* AuCrF7 in P-1: r2SCAN+U+rVV10 ΔEf -1.92 eV atom⁻¹
* BaYO(BO3) in Pmma: r2SCAN ΔEf -3.24 eV atom⁻¹